Computed values

When monoclinic Rb3Pu2Br8 [C2/m, No. 12] is calculated with r²SCAN+U, the degree of transport spin polarisation is 100 %.